First-principles data

| Crystal | Space group | Method | Result |
|---|---|---|---|
| BaAg<sub>2</sub>GeSeS<sub>3</sub> | P1 | r2SCAN+rVV10 | mean Bader basin volume (Ag) 21.4 Å³; mean Bader basin volume (Ba) 26.3 Å³; mean Bader basin volume (Ge) 13.0 Å³; mean Bader basin volume (Se) 29.8 Å³; mean Bader basin volume (S) 26.9 Å³ |
| La<sub>5</sub>AuGe<sub>3</sub> | P-62m | r2SCAN | states at Fermi level with spin-orbit coupling 0.53 per eV per atom |